formula, symmetry, system, theory, remark, work function Φ [eV]
Ni5Ir, #12, "(110) slab, t_film = 12.8 Å", PBEsol, -, 5.00
Sn4Ir3, #166, "(10-11) slab, t_film = 10.7 Å", HSE06, -, 4.34
PoSbBr, #156, "sheet, 3 layers thick", LDA, doubtful, 6.68
Pt2ScY, #225, "(110) slab, t_film = 7.1 Å", HSEsol, -, 3.56